{"compound": "2×1-reconstructed (100) face of germanium with one hydrogen atom chemisorbed on every dimer atom", "system": "band of the twist of CH2 bonded to C and N (3 modes per cell) at the reacting site after the step Ge-H* + Hf(NEtMe)4 → Ge-Hf(NEtMe)3* + HNEtMe, 1.3 nm² supercell", "method": "PBEsol", "remark": "not checked against measurements; the product may have lower forms; rough, from few k-points", "IR band intensity per simulation cell (sum over both field directions parallel to the surface) [km/mol]": 10}